WSe3 [Pm-3m]
functional: GFN1-xTB (tight binding)
remark: doubtful
structural energy difference relative to the P-421m form: 58.06 meV per atom